DFT-PBEsol predicts that ordered In0.6Al0.4P (P4/mmm) has an average DOS within approximately ±0.2 eV of the Fermi level of 0.333 states/eV per atom.

PET-OMat-S (machine-learned potential) gives Pd3Pt3Ge8 (Pm) (Pm order with 50% unlike pairs) a relative energy taking the P2/m atomic ordering with 100% unlike-species pairs as zero of 2.105 meV atom⁻¹.

DFT (r2SCAN) predicts that TaTiN (P4/nmm) has a bulk modulus of 223 GPa.

optPBE-vdW gives RuIrNi4Al2C (P4/mmm) (uniaxially strained by +3.6% along [110], zero transverse strain) a calculated bandgap of 0.00 eV.